DFT-PBEsol gives Ge4SSe2Te (Pmm2) a calculated band gap of 0.00 eV.
DFT (LDA) predicts that Zr2PbBaO6 (P4/mmm) (-3% strain applied along the [110] axis) has a calculated band gap of 3.09 eV.